Computed values

According to r2SCAN on r2SCAN+rVV10 geometries, an F atom (bonded to Hf of the surface) of intact adsorbed ClF3 on surface-hydroxylated m-HfO2(-111) (2.3 OH_t and 2.3 OH_br per nm²) (coverage 0.76 per nm²) (remark: partly dissociated, with a bond stretched by over 18%; at best metastable, as a reacted form is lower) has a Bader charge on F in the ground state of -0.62 e.
According to r2SCAN on r2SCAN+rVV10 geometries, a surface F atom (bonded to Al; 0.3 Å above the adsorbate-free surface's top heavy atom) beside intact adsorbed aniline on amorphous Al2O3 with 7.2 F per nm² (coverage 0.90 per nm²) (remark: one small patch, and a learned potential made the glass; the surface is metastable, as it has a lower form; a bond of the surface opens) has a Bader charge on F in the ground state of -0.86 e and a final-state partial charge on F from Bader analysis, including the charge of the core hole of 0.00 e.